Simulation summary

compound & method & first-electron thermal trap depth below the CBM [eV] & optical trap energy of the first electron [eV] & effective correlation energy U [eV] & BE [eV] \\
\hline
fourfold N beside Sn and Nb in HfO2 at Δμ(O) = −3 eV & VASP (PBEsol, Makov-Payne) & 0.701 & 1.32 & 0.371 & 0.946 \\